DFT results

Within HSE06, Sc3IrO [R-3c, No. 167] (remark: doubtful: it includes the strain energy of another functional's geometry) is found to have a formation energy from the elements of -1.78 eV per atom.

Mg3Pd2Ag3 [P-62m, No. 189] was studied in r2SCAN+SOC (remark: doubtful: it includes the strain energy of another functional's geometry), where its formation energy from the elements equals -0.35 eV per atom.

Within r2SCAN, La6Ni4N6Sb3P [Amm2, No. 38] is found to have a formation energy from the elements of -1.04 eV per atom.

LaNiCu2 [P63/mmc] was studied in optPBE-vdW, where its formation energy from the elements equals -0.20 eV per atom.

Within r2SCAN+SOC, LaPdZnGa2 [I-4m2, No. 119] (remark: doubtful: it includes the strain energy of another functional's geometry) is found to have a formation energy from the elements of -0.70 eV per atom.

Ti4AgAl5 [P4/mmm, No. 123] was studied in PBEsol, where its formation energy from the elements equals -0.36 eV per atom.

Within PBEsol, SrMg2PtIn [I4mm, No. 107] is found to have a formation energy from the elements of -0.51 eV per atom.

Within MACE-MPA-0 (machine-learned potential), SiGe [Cm, No. 8] is found to have a formation energy from the elements of 0.01 eV per atom.

Within PBEsol, Y4HfZr2O12 [P-1] is found to have a formation energy from the elements of -3.69 eV per atom.

RbSbS2 [P-1, No. 2] was studied in HSE06, where its formation energy from the elements equals -0.79 eV per atom.

CsAsH [C2/m, No. 12] was studied in PET-OMAD-S (machine-learned potential), where its formation energy from the elements equals -0.32 eV per atom.

V4Ru3Co [P4/mmm, No. 123] was studied in PBEsol, where its formation energy from the elements equals -0.20 eV per atom.